| crystal | space group | system | functional | result |
|---|---|---|---|---|
| AgPdSrBa | No. 38 | biaxially strained by +2% in the (001) plane, cell otherwise fixed | r2SCAN meta-GGA | ⟨dNN⟩ 3.095 angstrom; minimum first-shell coordination distance d_min of Sr 3.258 angstrom; maximum first-shell bond length around strontium 3.566 angstrom |
| Ir₂Hf₂Ca | No. 139 | with the lattice vectors of CaNb₂Ir₂ | r2SCAN meta-GGA | ⟨dNN⟩ 2.702 angstrom; average Hf-site bond length (4 nearest neighbors) 2.614 angstrom |
| Ga₄In₃P₆As | No. 160 | with the lattice vectors of In₃Al₄P₆As | r2SCAN meta-GGA | ⟨dNN⟩ 2.414 angstrom; average Ga-site bond length (4 nearest neighbors) 2.421 angstrom |
| ZnNiSc₂ | No. 38 | with the lattice vectors of Y₂NiZn | r2SCAN meta-GGA | ⟨dNN⟩ 2.662 angstrom; average Sc-site bond length (7 nearest neighbors) 2.956 angstrom |